Simulation summary

Task: estimate the r2SCAN+rVV10 with HSE06 band edges result for Ta$_2$AlC(0001) [P6$_3$/mmc] on top of SrZrO$_3$(110) [Pm$\bar{3}$m] (remark: this method failed a lab check: a barrier's change between two metals on one substrate).
Answer: electron barrier 0.404 eV and hole barrier 4.44 eV

Q: What does r2SCAN+rVV10 with HSE06 band edges give for Hf$_5$Si$_3$(0001) [P6$_3$/mcm] on top of Ge(111) [Fd$\bar{3}$m] (remark: this method failed a lab check: a barrier's change between two metals on one substrate)?
A: The electron barrier is 0.401 eV and the hole barrier is 0.270 eV.

Q: What does r2SCAN+rVV10 with HSE06 band edges give for Cu(100) [Fm$\bar{3}$m] on top of HfO$_2$(100) [Pca2$_1$] (remark: this method failed a lab check: a barrier's change between two metals on one substrate)?
A: The electron barrier is 1.63 eV and the hole barrier is 4.41 eV.

Q: What does r2SCAN+rVV10 with HSE06 band edges give for Pbam Ru5Si3(100) on R-3c Al2O3(0001) (remark: this method failed a lab check: a barrier's change between two metals on one substrate)?
A: The electron barrier is 4.46 eV and the hole barrier is 3.73 eV.